Calculations on BeGaPTe (P3m1) with HSE06 yield a calculated minimum vertical gap between the valence and conduction bands of 1.90 eV.
Calculations on PbCdTeO6 (P-31c) with HSE06 yield a calculated minimum vertical gap between the valence and conduction bands of 2.31 eV.
Calculations on LaInS2 (R-3m) with HSE06 yield a calculated minimum vertical gap between the valence and conduction bands of 2.57 eV.
Calculations on NaHgF3 (R3c) with HSE06 yield a calculated minimum vertical gap between the valence and conduction bands of 3.43 eV.